Calculated properties

CHCHCCHCHCC surface species on a NiAl(100) slab with aluminum termination / rev-vdW-DF2 (remark: this method missed its lab check) / E_form using CH₄ gas and H₂ gas as references: 7.08 eV
monoclinic HfO2 (P21/c), F on O's site next to In on Hf's site, charge +1, spin 1/2, on the O site with 3 Hf at a mean 2.08 Å, about C1 symmetry, nucleus: Hf with 7 O at 2.04 to 2.26 Å, 2.26 Å from the atom with the most spin / r2SCAN on HSE06 geometries (remark: the isotropic part lacks core polarization) / Hf-177 isotropic HFCC: -12.9 MHz / dipolar ¹⁷⁷Hf hyperfine coupling constant T (A∥ = a_iso + 2T): -0.54 MHz
pristine cobalt (0001) substrate, surface Co atom (bonded to 9 Co, and to Ti of the adsorbate; 0.1 Å below the adsorbate-free surface's top heavy atom; one of 2 alike) beside the adsorbed product of the step TiCl3* → TiCl2* + Cl* (earlier: TiCl4 dissociates at its bond to Cl), areal coverage of 1.19 per square nanometer / PBEsol ΔSCF on r2SCAN+rVV10 geometries (remark: its lab check passed, but had no case like this; its calibration, in a metal, may not carry over; the product may have lower forms; about the mean of a spin-split line) / Co 2p3/2 binding energy (referenced to the Fermi level, calibrated to one measured line): 778.41 eV
isolated Mn adatom on monolayer WS₂ under 1.5% biaxial tensile strain / transition-state theory on rev-vdW-DF2 with r2SCAN+rVV10's prefactor (remark: the same calculation in r2SCAN+rVV10 missed its lab check on barriers; a closer site of lower spin may have been missed; functionals disagree on its spin) / jump rate per path along the easiest diffusion direction at 25 °C: 2.1e+09 s⁻¹ / jump rate per path along the easiest diffusion direction at 100 °C: 9.9e+09 s⁻¹ / jump rate per path along the easiest diffusion direction at 250 °C: 5.9e+10 s⁻¹ / jump rate per path along the easiest diffusion direction at 400 °C: 1.6e+11 s⁻¹
amorphous Al₂O₃ sandwiched between W(110) electrodes with 6.2 additional O atoms/nm², O atom (bonded to 3 Al at 1.70 to 1.86 Å; 2.7 Å from the defect's centre; 3.3 Å into the amorphous Al2O3 from the electrode's outer plane) at interstitial O (1.4 Å outside the electrode's outer plane) in a stack / LAK ΔSCF on r2SCAN geometries (remark: atoms' shifts narrowly missed their lab check; one small model of the interface; the stack has a lower, rebuilt form; the shift's zero is unsure by a few tenths of an eV) / EB(O 1s) − ⟨EB⟩(O 1s in defect-free amorphous Al₂O₃, 3–5.5 Å from the metal): -0.34 eV
intermediate in the gas-phase ligand-exchange reaction Ti(CH₃)Cl₃ + Al(C₂H₅)₃ → Ti(C₂H₅)Cl₃ + Al(C₂H₅)₂(CH₃), on the singlet surface, new bonds made with the old ones still present / ωB97X-D3(BJ) / relative entropy at 298 K and 1 bar (vs. separated reactants): -217.7 J/(mol K) / length of the extra titanium-aluminum bond connecting the two reaction partners: 2.49 Å / MBO of the extra Ti–Al bond between the two reactants: 0.34 / length of the extra titanium-carbon bond connecting the two reaction partners: 2.44 Å / MBO of the extra Ti–C bond between the two reactants: 0.50 / Σq_Hirshfeld (atoms of reactant 1): -0.18 e
hafnium zirconate (Pc), Y_Hf-Sc_Hf pair, polar orthorhombic phase, Hf and Zr in alternate (001) planes, charge -1, spin 1/2, about C1 symmetry, nucleus: O with 2 Zr at 2.05 to 2.17 Å and 1 Hf at 2.16 Å, 2.82 Å from the atom with the most spin / r2SCAN on HSE06 geometries (remark: this charge is never the stable one) / ¹⁷O quadrupole coupling constant: 1.81 MHz / Voronoi spin population of the atom: 0.016 electrons
(110)-oriented tungsten with 4.7 × 10¹⁴ oxygen atoms/cm² added to its bare surface, recoil ejection of WO2 from the surface, collective kick of the WO₂ unit (shared ligands in) along the surface normal, outward, 10 W–W and 4 O–W bonds to the surface, W at −1.15 Å relative to the highest atom, 0.85 nm² cell, 0 K, one 14.04 eV trajectory, departing species = kicked atoms with ligands that went along, minus any shed / r2SCAN molecular dynamics / sphere-projected magnetic moment of the leaving fragment at 197.74 fs: 4.43 μB / sphere-projected magnetic moment of the leaving fragment at 239.72 fs: 4.52 μB / sphere-projected magnetic moment of the leaving fragment at 308.58 fs: 4.54 μB
bare β-Ga2O3(010), surface Ga atom (bonded to 4 O; 0.1 Å below the adsorbate-free surface's top heavy atom; one of 2 alike) beside reacted SiHMe3 (split into C3H9Si (on O) and H (on Ga)), coverage 0.73 per nm² / r2SCAN on r2SCAN+rVV10 geometries (remark: the surface is metastable, as it has a lower form; other products may be lower) / ground-state Bader charge of Ga: 1.90 e / QTAIM charge of Ga in the presence of the core hole, including the hole's charge: 2.29 e / range of initial-state Ga 2p3/2 core-level shifts among like atoms (max − min): 0.09 eV
pentatitanium trisilicide (P6₃/mcm), Cl bound to the Si vacancy, Cl neighboring 9 Ti and 2 Si, vacancy creation included, reference states: Cl₂(g) for added Cl, elemental silicon for removed Si / r2SCAN+rVV10 on rescaled r2SCAN geometries (remark: not checked against measurements) / solution energy E_sol excluding zero-point energy: 1.22 eV / solution energy including r2SCAN zero-point energy: 1.24 eV
reaction NH₃* + I* → NH₂* + HI* on Mo/Si-terminated tetragonal MoSi₂(110) / optB88-vdW//rev-vdW-DF2 (remark: not checked against measurements) / reaction energy with each species adsorbed separately: 1.30 eV
SnF₄(001), ligand transfer F* + BCl3 → Cl* + BFCl2, which hands Cl to a top Sn atom (originally bonded to 6 F; already with 1 Cl in place of as many F), surface unit cell of 1.65 nm² / r2SCAN+rVV10 / qTS(Sn) of the reacting atom (Bader): 2.55 e / qTS(F) of the reacting atom (Bader): -0.83 e / qTS(B) of the reacting atom (Bader): 2.20 e / qTS(Cl) of the reacting atom (Bader): -0.54 e
SiO₂ on unstrained Si₀.₂₅Ge₀.₇₅(001), added F atom (bonded to 1 Ge at 1.76 Å; 0.2 Å into the amorphous SiO2 from the interface) at a Ge dangling bond (backed by two Si and one Ge) with added F (charge 0; 0.6 Å into the Si0.25Ge0.75 from the interface) in a stack / r2SCAN ΔSCF on HSE06 geometries (remark: atoms' shifts narrowly missed their lab check; one small model of the interface; the alloy is an ordered stand-in) / F 1s BE referenced to the Si₀.₂₅Ge₀.₇₅ VBM (calibrated to a single experimental peak): 684.04 eV
Mg-doped Ge (Fd-3m, 6.8×10²⁰ cm⁻³, 1.56 at.% substitutional Mg), periodically repeated neutral dopants, lattice constants fixed at the undoped r2SCAN values, no SOC, L-point conduction band edge / LAK on r2SCAN geometries (remark: not checked against measurements) / impurity potential seen by holes 0.38 eV from EV at a crystal momentum transfer of 0.55 Å⁻¹ (rms matrix element × V_cell): 160 eV Å³
bare Cu(111), band of the skeletal bend at C bonded to Mo and O (mixed with the skeletal bend at Mo bonded to five C and four Cu; the 2nd highest in wavenumber of 3 such; 4 modes per cell) at the reacting site after the step Mo(CO)6 → Mo(CO)5* + CO*, 0.9 nm² cell / r2SCAN+rVV10 (remark: such values missed their lab check in r2SCAN+rVV10; the product may have lower forms) / lowest harmonic normal-mode frequency within the band: 475 1/cm / highest harmonic frequency in the band: 503 1/cm
Cl/WSi₂(112) (tetragonal, Si termination, I precoverage 4.8 nm⁻²), 1.24 nm² surface supercell / RPBE//rev-vdW-DF2 (remark: the same calculation in rev-vdW-DF2 missed its lab check on clean surfaces; the surface itself rearranges; the layer rearranges into a higher form than its reference, and a lower one may exist) / adsorption energy E_ads (negative = bound): -1.98 eV / adsorption energy penalty vs. the clean surface (positive = weaker binding): 1.51 eV
gallium(III) nitride, In_Ga-Fe_Ga pair, total magnetic moment 5 μB for q = 0 and 4 μB for q = -1, metastable configuration at q = -1 / DFT-r2SCAN (remark: one charge would lose its carrier to a band) / offset ΔQ of the potential energy curve minima for charge states 0 and -1: 0.94 amu^½ Å / maximum ionic displacement between the 0 and -1 charge states: 0.07 Å
amorphous In-Zn-O with In:Zn = 2:1, O atom (bonded to 2 In and 2 Zn; 3.90 Å from the defect) at an O vacancy holding one H (charge -1; as H on metal; the missing O was bonded to 3 In; nearest metals In at 1.9 Å, In at 2.0 Å, In at 2.7 Å, Zn at 3.0 Å and Zn at 3.1 Å) / HSE06 on r2SCAN geometries (remark: such values missed their lab check; a learned potential made the glass; it may ionize in a larger cell; metals trap two of the electrons, and in HSE06 such forms are almost never as stable as charge +1) / oxygen-17 quadrupolar coupling C_Q: 2.02 MHz
bare Ti(0001), ordered monolayer of the phosphonic acid C4H11O3P (R-PO(OH)2 → RPO3H* + ½ H2, R = butyl) / rev-vdW-DF2 (remark: not checked against measurements; r2SCAN+rVV10's magnetism here may be an artefact; a small difference, which magnifies errors; at one density or more, without spin, though the layer may be magnetic) / energy change per molecule added on taking the packing density from 3.85 to 4.49 per nm² (negative if energy is released): -4.4 eV
tetragonal strontium titanium oxide, Pt_Ti defect, charge -1, spin 1/2, about C1 symmetry, nucleus: Ti with 6 O at 1.81 to 2.06 Å, 3.94 Å from the atom with the most spin / DD-PBE0 on HSE06 geometries (remark: hardly checked against measurements for such a metal; some of the distortion may be the host's own) / ⁴⁷Ti isotropic hyperfine coupling constant: -7.24 MHz / dipolar hyperfine constant T for ⁴⁷Ti (A∥ = a_iso + 2T): -1.86 MHz
an As vacancy near the interface of pseudomorphic In0.5Al0.5As on In0.5Ga0.5As(001), 8.1 Å into the In0.5Al0.5As from interface 2, at a site bonded to 2 Al + 2 In, Fermi level at the VBM of In0.5Ga0.5As, against grey As / DFT-r2SCAN (remark: one site in one model; includes a wider rearrangement of the stack; not checked against measurements) / E_form(q = -2): 4.89 eV
Si vacancy plus 4 H atoms near the interface of HfO₂ on an Si(001) substrate, 3.1 Å inside the Si from interface 1, where its top (001) surface meets HfO₂ / DFT-r2SCAN (remark: one site in one model; includes a wider rearrangement of the stack; its rebonding leaves an atom further out short of a bond; its depth differs with its charge; not checked against measurements) / binding energy (positive if bound) relative to 4 separate atoms of interstitial H 7.9 Å into the Si (Fermi level at the VBM of Si): 6.07 eV
C diffusion along the Σ17 (410)[001] symmetric tilt grain boundary in fcc Ag / RPBE (remark: the same calculation in r2SCAN missed its lab check) / segregation energy referenced to the solute's lowest-energy site in bulk Ag (negative values favor segregation): -0.47 eV
Rh (Fm-3m), V on Rh's site at the 1/2⟨110⟩ edge dislocation, Burgers vector 1/2⟨110⟩, line along ⟨112⟩, glide plane (111), one defect per 9.3 Å of line / DFT-PBEsol / shortest bond length of V at the dislocation core: 2.50 Å / net charge of V at the dislocation core from Löwdin population analysis: 0.37 e / core-centre distance of the minimum-energy site: 0.9 Å / excess Voronoi volume of the lowest-energy site, evaluated in the undecorated dislocation core: -1.9 %
hafnon (hafnium orthosilicate), Si_Hf-F_O pair, charge 0, spin 1/2, about C1 symmetry, nucleus: F with 1 Si at 1.62 Å and 1 Hf at 2.43 Å, part of the defect, 2.78 Å from the atom with the most spin / DFT-HSE06 (remark: in a test radical the isotropic part was over 25% off the all-electron value) / isotropic part of the fluorine-19 hyperfine coupling: 243 MHz / anisotropic ¹⁹F hyperfine constant b (A∥ = a + 2b): 20.3 MHz
α-Al2O3 (R-3c), Au on Al's site, charge 0, spin 1, about C3 symmetry, nucleus: Au with 6 O at 2.06 to 2.16 Å, part of the defect and with the most spin / DFT-HSE06 (remark: transition-metal guests' couplings missed their lab check; the orbital term is left out, and may be large) / isotropic hyperfine parameter a for ¹⁹⁷Au: -149 MHz / gold-197 anisotropic hf parameter b (A∥ = a + 2b): -1.61 MHz
silicon carbodiimide nitride (Aea2), Ruᵢ defect / DD-RSH-CAM (remark: a lower state may be missing; less sure for a partly filled d or f shell; this method missed its lab check) / ε(−/2−) − Ev: 5.42 eV / Ec − ε(−/2−): 2.04 eV
α-cristobalite SiO₂(101) surface with 4.9 single silanol groups per nm², C atom (in C10H24N3O3W; bonded to N and 3 C; one of 2 alike) of the adsorbed product of the step O-W(NtBu)2(NMe2)* + O3 → O-W(NtBu)2(NMeCH2-OOOH)* (earlier: W(NtBu)2(NMe2)2 binds at O-H and loses NMe2 as HNMe2), areal coverage of 0.61 per square nanometer / HSE06 ΔSCF on r2SCAN+rVV10 geometries (remark: not checked against measurements; the product may have lower forms) / core-level C 1s binding-energy shift (relative to C bonded to N and 3 C in gaseous W(NtBu)2(NMe2)2): 0.36 eV
polar o-phase (Pca21) ZrO₂ (010) film with 2 layers of metal ions and vacuum on both sides, bulk P along [001], 2 surface oxygen per face per 27 Å² cell replaced, each by 2 fluorine atoms / one-shot HSE06 on r2SCAN+rVV10 orbitals and geometries (remark: not checked against measurements; it may have no barrier to the lower form; only metastable; the k-mesh can miss a band edge) / E_vac − E_CBM(bulk) averaged over both faces: 5.04 eV
indium(III) phosphide, V_P-Cd_In pair, charge +2, atom: Cd with 3 P at 2.48 Å, part of the defect / r2SCAN ΔSCF (remark: such values missed their lab check, which had only other elements; one k-point can split like atoms by about 0.3 eV) / Cd 3d XPS chemical shift vs. Cd on the In site (q = -1): 1.29 eV / initial-state component of the Cd 3d XPS chemical shift, referenced to cadmium substituting for indium in the -1 charge state: 1.19 eV / core-hole screening contribution to the Cd 3d binding-energy shift with respect to substitutional Cd_In with charge -1: 0.10 eV
Si-doped wurtzite Al₀.₇₅Sc₀.₂₅N with Si on 6.25% of cation sites and charge-compensating vacancies on 2.08% of cation sites, (0001) film, +1% biaxial strain, Al₃₂Sc₁₂Si₃N₄₈ SQS cell, homogeneous polarization switching via the h-BN-like structure / r2SCAN+rVV10 (remark: this method missed its lab check; real films switch at far lower fields) / intrinsic coercive field from the maximum slope of the switching path, forward: 22.9 MV/cm / Ec (intrinsic, max. path slope, backward): 23.8 MV/cm
(112̄0) face of alpha-AlF₃, ligand transfer F* + Si(CH3)4 → CH3* + SiF(CH3)3, which hands CH3 to a top Al atom (originally bonded to 5 F), surface unit cell of 1.39 nm² / ωB97M-V//r2SCAN+rVV10 (remark: not checked against measurements) / energy of the most stable bound state found, relative to the separated reactants: -1.34 eV / ΔE from the most strongly bound state found to the isolated products: 1.48 eV